DFT results

Crystal, System, Method, Remark, Activation barrier from the adsorbed reactant [eV]
the reaction Rh(acac)(cod)* → Rh(acac)* + cod* on Rh(211) precovered with 11.2 B per nm², "1.78 nm² cell, acac: acetylacetonate, cod: 1,5-cyclooctadiene", optB88-vdW//rev-vdW-DF2, "the same calculation in rev-vdW-DF2 missed its lab check on clean surfaces' barriers; the surface itself rearranges; the barrier may be far too high, as the path may not begin at the reactant's lowest pose; DFT didn't follow the whole path", 0.83
elementary step Al(CH3O)Cl* → Al(CH3O)* + Cl* on D0₂₃-type ZrAl3(110) with Al termination, -, rev-vdW-DF2, this method missed its lab check, 0.66
SiH3N(CH3)2* → SiH2N(CH3)2* + H* step on Si-terminated TaSi2(10-12) at a CH3O precoverage of 7.9 nm⁻², 1.53 nm² surface supercell, r²SCAN+rVV10//rev-vdW-DF2, "the same calculation in rev-vdW-DF2 missed its lab check on clean surfaces' barriers; the surface itself rearranges; the layer rearranges into a lower form than its reference; an adsorbed state may be short-lived; it may split as it lands; the layer has a lower arrangement that the search missed; counts from the reactant's rearranged layer; the top may be too high, as its layer is in a higher form than the reactant's; the search may have missed a lower arrangement of the layer; may include a further rebuilding of the surface", 0.73
the reaction ZrCpCl* → Zr(Cp)* + Cl* on Si-terminated ZrSi2(021) (axes c < a < b), -, r²SCAN+rVV10//rev-vdW-DF2, the same calculation in rev-vdW-DF2 missed its lab check, 0.70